Calculated properties

Crystal  Symmetry  System  Functional  Result
SrPd2Al2  I4/mmm, no. 139  wavelength: 633, thickness: 10  DFT (PBEsol)  C* (CIE L*C*h) 24; solar absorption efficiency of a flat surface 25 %; daylight transmittance at a film thickness of 10 nm 53 %; bandwidth of hyperbolic dispersion 0.00 eV; ΔR between polarizations at 633 nm 5 points
ordered Hg0.5Cd0.5I2  P-4m2, no. 115  -  r2SCAN, averaged at 300 K  ⟨mh*⟩ 1.21 m_e
potassium hexahydro-closo-hexaborate (K2B6H6)  Fm-3m, no. 225  -  r2SCAN meta-GGA  heat of formation -0.35 eV per atom
Th3PtCd5  P-62m, no. 189  -  r2SCAN meta-GGA  heat of formation -0.41 eV per atom